thermal Ru ALD on Ru(0001) using (ethylbenzene)(1,3-butadiene)Ru(0) and H2O, doses: 10 Pa for 2 s then 100 Pa for 10 s, with 5 s purges, PhEt: ethylbenzene / a mean-field microkinetic model on RPBE//rev-vdW-DF2 (worse than guessing on published processes) (remark: this model missed its lab check; the precursor already loosens a ligand as it lands; the model has no sink for the precursor's carbon, so any that stays limits growth; self-limited growth) / net GPC (Ru, 400 °C): 1.1 atoms/nm²